formula; space group; case; functional; result
Sc5BiSe4; Immm; (001) surface, 9.7 Å film; BEEF-vdW; computed band-gap energy 0.00 eV
Bi₂Mg₄N (1 0 0); No. 139; 10.9 Å slab; DFT-PBEsol; density of electronic states g(E) within roughly 0.2 eV on either side of the Fermi level 0.381 states/eV per atom